CaCu2Al, (11-20) thin film, film thickness ~10 Å
functional: HSEsol
calculated band gap: 0.00 eV

La2SbO2(101) [I4/mmm, #139], t_film = 11.5 Å
functional: DFT-HSE06
remark: doubtful: the cells may differ in a second way, such as a distortion that only some of them made, so their differences needn't come from the stated change
workfunction: 1.97 eV

Ta3VN4 [P-6m2, #187]
functional: SevenNet-0+D3(BJ) (machine-learned potential)
shear modulus (VRH average): 125.9 GPa
Young's modulus E in the Hill approximation: 334.7 GPa
elastic stiffness coefficient c11: 514.2 GPa
elastic stiffness coefficient c12: 247.5 GPa
elastic stiffness coefficient c13: 177.6 GPa
elastic stiffness coefficient c33: 720.4 GPa

6R-TaS2 [R3m], Mo substituting for Ta (site 1 of 2), 1 in 8
functional: PET-OMat-S (machine-learned potential)
remark: doubtful: it includes the strain energy of another functional's geometry
substitution energy: 1.33 eV

MgAuSb [I-4m2, #119], Sn_{Sb}, biaxial ε∥ = -2% on (001), 12.5% Sn
functional: DFT-PBEsol
N(E) within ~0.4 eV of EF: 0.143 states/eV per atom

Ta2Fe3Ga [P63/mmc], (10-10) surface, 12.5 Å film
functional: DFT-r2SCAN
N(E) within ~0.2 eV of EF: 0.786 states/eV per atom
spin polarization near EF: 33.58 %
maximum site-projected spin moment: 2.999 Bohr magnetons

TiNiSi-type MnNiGe, neutral Ge_{Mn}, relative to the pure elements, supercell of 24 atoms
functional: DFT-HSE06
remark: doubtful: it includes the strain energy of another functional's geometry
formation energy E_f: 1.95 eV

Ti3MoCo2, (101) thin film, ~9 Å thick ({310} of the parent cubic lattice), outermost Co replaced by Ru
functional: DFT-r2SCAN
N(E) within ~0.2 eV of EF: 0.640 states/eV per atom
spin polarization near EF: 32.22 %
maximum site-projected spin moment: 1.329 Bohr magnetons

NbWMo2Si8 [I4/mmm, #139], neutral Va_{Mo}, 24-atom simulation cell
functional: mBEEF
N(E) within ~0.4 eV of EF: 0.268 states/eV per atom

InGaP2(010) [Cm, #8], t_film = 8.0 Å
functional: DFT-r2SCAN
electron affinity (EA): 3.95 eV

RuAl2 [Fddd], Nb substituting for Ru, 1 in 8
functional: DFT-HSE06
remark: doubtful: the moment doesn't fit the electron count, so bands are partly filled on this k-mesh
calculated HOMO-LUMO energy gap ΔEHL: 0.000 eV
net spin magnetisation per cell: 2.75 Bohr magnetons
maximum site-projected spin moment: 1.084 Bohr magnetons

Sc3Te4 [C2/m, #12]
functional: DFT-PBEsol
N(E) within ~0.2 eV of EF: 0.508 states/eV per atom